{"compound": "a-InGaZnO (In:Ga:Zn = 1:1:2)", "system": "Zn atom (neighbours O at 1.91, 1.93 and 1.98 Å; H at 1.80 Å; nearest metal Zn at 2.67 Å; 1.8 Å from the defect) at interstitial H (charge 0; as H on metal; nearest metals Zn at 1.8 Å, Zn at 1.8 Å, Ga at 2.5 Å, Zn at 2.9 Å and Zn at 3.0 Å)", "method": "HSE06 on r2SCAN geometries", "remark": "a learned potential made the glass; the structure isn't a minimum in HSE06; this form is never the stable one in HSE06", "s-like net spin within the atom's PAW radius [electrons]": -0.010, "p spin population ρ_p inside the atom's PAW sphere [electrons]": 0.019, "n_d↑ − n_d↓ in the atom's PAW sphere [electrons]": 0.046}
{"compound": "sublimation Ag2(thd)2(PEt3)2(s) → Ag2(thd)2(PEt3)2(g)", "system": "molecular crystal, space group P-1, 2 formula units per primitive cell", "method": "r2SCAN-D4//rev-vdW-DF2", "remark": "the same calculation in rev-vdW-DF2 missed its lab check on differences between like compounds", "static sublimation energy without vibrational contributions [kJ mol⁻¹]": 175.6, "enthalpy of sublimation at 298 K, estimated as the static sublimation energy minus 2RT [kJ mol⁻¹]": 170.6, "D4 London dispersion contribution to the sublimation energy (no vibrations) [kJ mol⁻¹]": 128.7}
{"compound": "pre-reaction adduct for gas-phase formation of Si(CH3)3(OSiH2OSiH2OH) and CH3OH from Si(CH3)3(OCH3) and HOSiH2OSiH2OH", "system": "singlet; path: proton relay through the neighboring OH; second reactant: a molecular model of a pair of neighbouring silanols; surface modeled: silica", "method": "r2SCAN-D4//ωB97X-D3(BJ)", "remark": "not checked against measurements", "relative enthalpy ΔH at 298 K (isolated reactants taken as zero) [kJ mol⁻¹]": -49.6}
{"compound": "Si (Fd-3m) with Bi on 0.781% of the Si sites (3.9×10²⁰ cm⁻³)", "system": "periodic array of neutral dopants, at the undoped r2SCAN lattice, no spin-orbit coupling", "method": "LAK on r2SCAN geometries", "remark": "not checked against measurements", "rigid-band Fermi level above the CBM of the pristine host at the same electron density [eV]": 0.158, "g(E_F) of the undoped host in the rigid-band model at equal electron concentration [per eV per cm³]": 4.2e+21}
{"compound": "bare GaAs(110)", "system": "C atom (bonded to O and 2 C; one of 2 alike) of intact adsorbed acetylacetone (enol), coverage 0.74 per nm²", "method": "PBEsol ΔSCF on r2SCAN+rVV10 geometries", "remark": "not checked against measurements; less sure, as electrons probably drifted into a level that the hole pulls down", "shift in carbon 1s binding energy from that of carbon bonded to O and 2 C in gaseous acetylacetone at heavy-atom distances of 1.25, 1.43 and 1.50 Å [eV]": -1.12}
{"compound": "isolated system of one neutral magnesium atom and one neutral tin atom", "system": "lowest electronic state found, relative to the separate atoms", "method": "scalar-relativistic ωB97M-V", "remark": "not checked against measurements", "two-body interaction energy at 1.8 Å separation [eV]": 5.335, "two-body interaction energy at 2 Å separation [eV]": 2.209, "two-body interaction energy at 2.2 Å separation [eV]": 0.552, "two-body interaction energy at 2.4 Å separation [eV]": -0.254}
{"compound": "vitreous ZrSiO4", "system": "reaction Si-O + H2O → Si-OH + H-O of one molecule with one Si-O bond, at one 1.64 Å bond picked for a low transition state, with the attacked Si bonded to 4 O, and the leaving O to 1 Si and 2 Zr at angles of 100° and 137° to the bond", "method": "r2SCAN on r2SCAN+rVV10 geometries", "remark": "barely checked against measurements; a learned potential made the glass; other bonds change too; probably about 0.2 eV too low, to judge by coupled cluster on molecules; the search is unsure in glasses with a metal; the highest of 2 saddles; includes the molecule's move from another atom, where it may react more easily; the attacked bond doesn't fully break", "activation energy relative to the molecule's lowest-energy state next to the bond [eV]": 1.19}
{"compound": "InGaZnO4 (amorphous, low density, 4.75 g/cm³)", "system": "Ga atom (bonded to 4 O at 1.82 to 1.84 Å), defect-free, quenched sample 3", "method": "r2SCAN with semicore states", "remark": "such values missed their lab check; a learned potential made the glass", "gallium-71 quadrupolar coupling C_Q [MHz]": -10.3}